Calculated properties

formula & space group & system & functional & remark & result \\
\hline
Sn$_2$BiNbO$_6$ & R3, no. 146 & under uniaxial strain of +3% in the [11$\bar{2}$0] direction & hybrid DFT (HSE06) & - & calculated band gap 2.6 eV \\
Hf3ZrO8 & P-4m2 & -2% biaxial strain in the (001) plane & DFT (r2SCAN) & doubtful & hole mass (harmonic mean over directions) 1.214 m_e; energy relative to the unstrained cell 18.12 meV/atom \\